DFT results

Zn5In2S8 (P2) by r²SCAN -> mass per unit volume 4.14 g/cm3, formation energy with respect to competing phases 24 meV/atom, cohesive energy (E_coh) 3.27 eV per atom
LuAl3C3 (P63/mmc) by r2SCAN+rVV10 -> mass per unit volume 5.75 g/cm3, formation energy with respect to competing phases -87 meV/atom, cohesive energy (E_coh) 6.05 eV per atom
Th4SiAs3 (P2/c, no. 13) by r2SCAN+rVV10 -> mass per unit volume 9.04 g/cm3, formation energy with respect to competing phases -1 meV/atom, cohesive energy (E_coh) 6.30 eV per atom, density of states at the Fermi level 0.54 per eV per atom
SrY2S4 (Pnma, no. 62) by r2SCAN+rVV10 -> mass per unit volume 3.84 g/cm3, formation energy with respect to competing phases -40 meV/atom, cohesive energy (E_coh) 5.75 eV per atom [measured: density = 3.82 g/cm³ (orthorhombic, X-ray density)]
La2ThB2N4 (Immm, no. 71) by r²SCAN -> mass per unit volume 7.79 g/cm3, formation energy with respect to competing phases -4 meV/atom, cohesive energy (E_coh) 6.57 eV per atom, density of states at the Fermi level 0.18 per eV per atom
CrO(PO4) (P4/n, no. 85) by r2SCAN+rVV10 -> mass per unit volume 3.55 g/cm3, formation energy with respect to competing phases -18 meV/atom, cohesive energy (E_coh) 5.22 eV per atom
Sc8C2N3 (C2/m, no. 12) by r²SCAN -> mass per unit volume 3.61 g/cm3, formation energy with respect to competing phases 23 meV/atom, cohesive energy (E_coh) 6.02 eV per atom, density of states at the Fermi level 0.31 per eV per atom
Cu6MoO8 (Pm-3, no. 200) by r²SCAN -> mass per unit volume 6.27 g/cm3, formation energy with respect to competing phases 141 meV/atom, cohesive energy (E_coh) 4.38 eV per atom
KNaTiO3 (C2/c, no. 15) by r²SCAN -> mass per unit volume 3.07 g/cm3, formation energy with respect to competing phases -18 meV/atom, cohesive energy (E_coh) 5.20 eV per atom
FeNi4 (I4/m) by r²SCAN -> mass per unit volume 8.95 g/cm3, formation energy with respect to competing phases 44 meV/atom, cohesive energy (E_coh) 4.72 eV per atom, density of states at the Fermi level 1.01 per eV per atom [measured: Fe0.2Ni0.8 (alloy, fcc, Fm-3m): density = 8.65 g/cm³ (298 K)]
sodium yttrium molybdate (I-4, no. 82) by r2SCAN+rVV10 -> mass per unit volume 4.82 g/cm3, formation energy with respect to competing phases -57 meV/atom, cohesive energy (E_coh) 6.02 eV per atom
Co3Ga (P63/mmc, no. 194) by r²SCAN -> mass per unit volume 8.99 g/cm3, formation energy with respect to competing phases 82 meV/atom, cohesive energy (E_coh) 4.27 eV per atom, density of states at the Fermi level 1.18 per eV per atom
Ag3SnTe3 (R-3, no. 148) by HSE -> mass per unit volume 7.05 g/cm3, formation energy with respect to competing phases 49 meV/atom
V4Ga3 (I4/mmm, no. 139) by r²SCAN -> mass per unit volume 6.77 g/cm3, formation energy with respect to competing phases 75 meV/atom, cohesive energy (E_coh) 4.11 eV per atom, density of states at the Fermi level 0.76 per eV per atom
ScVP (Pnma, no. 62) by r²SCAN -> mass per unit volume 4.62 g/cm3, formation energy with respect to competing phases 8 meV/atom, cohesive energy (E_coh) 5.20 eV per atom, density of states at the Fermi level 0.51 per eV per atom
ordered ZnSe0.75S0.25 (P-43m, no. 215) by r2SCAN+rVV10 -> mass per unit volume 5.09 g/cm3, formation energy with respect to competing phases 7 meV/atom, cohesive energy (E_coh) 3.10 eV per atom
AgRhS2 (P21/m, no. 11) by r2SCAN+rVV10 -> mass per unit volume 5.99 g/cm3, formation energy with respect to competing phases -5 meV/atom, cohesive energy (E_coh) 4.24 eV per atom
stannite CCdTS (I-42m, no. 121) by r2SCAN+rVV10 -> mass per unit volume 4.83 g/cm3, formation energy with respect to competing phases 7 meV/atom, cohesive energy (E_coh) 3.70 eV per atom [measured: density = 4.77 g/cm³ (tetragonal, X-ray density)]
niobium tetrabromide (C2/m, no. 12) by r2SCAN+rVV10 -> mass per unit volume 4.76 g/cm3, formation energy with respect to competing phases -13 meV/atom, cohesive energy (E_coh) 3.57 eV per atom [measured: NbBr4 (orthorhombic): density = 4.86 g/cm³ (X-ray density)]
MoGeAs (C2/m, no. 12) by r²SCAN -> mass per unit volume 8.00 g/cm3, formation energy with respect to competing phases 55 meV/atom, cohesive energy (E_coh) 4.29 eV per atom, density of states at the Fermi level 0.11 per eV per atom
CoNbO4 (C2/m) by r2SCAN+U -> mass per unit volume 5.08 g/cm3
Ca5Sn2As6 (Pbam, no. 55) by r2SCAN+rVV10 -> mass per unit volume 4.46 g/cm3, formation energy with respect to competing phases -17 meV/atom, cohesive energy (E_coh) 3.85 eV per atom
AgZn2AlSe4 (I-42m, no. 121) by r2SCAN+rVV10 -> mass per unit volume 5.17 g/cm3, formation energy with respect to competing phases 10 meV/atom, cohesive energy (E_coh) 3.39 eV per atom
BaSrGdBiO6 (P-1, no. 2) by r²SCAN -> mass per unit volume 7.27 g/cm3, formation energy with respect to competing phases 13 meV/atom, cohesive energy (E_coh) 5.33 eV per atom